crystal, system, theory, remark, result
the reactant complex of the gas-phase ligand exchange Sn(N(CH3)2)4 + Al(CH3)3 → Sn(N(CH3)2)3(CH3) + Al(N(CH3)2)(CH3)2, singlet, PBE0-D3(BJ)//ωB97X-D3(BJ), not checked against measurements, enthalpy relative to the separated reactants at 298 K -107.2 kJ/mol
"β-Si₃N₄(0001) (NH₂: 6.0 nm⁻², NH: 6.0 nm⁻²)", "band of the rock of CH3 bonded to C (mixed with the C-C stretch of CH3 bonded to C; 2 modes per cell) at the reacting site after the step N-H* + Ru(EtCp)(dmpd) → N-Ru(EtCp)* + Hdmpd (dmpd = 2,4-dimethylpentadienyl), 1.5 nm² supercell", r²SCAN+rVV10, such values missed their lab check in r2SCAN+rVV10; the product may have lower forms, intensity-weighted centroid of the harmonic frequencies 1074 cm-1; ω_harm (D in place of H) 881 cm-1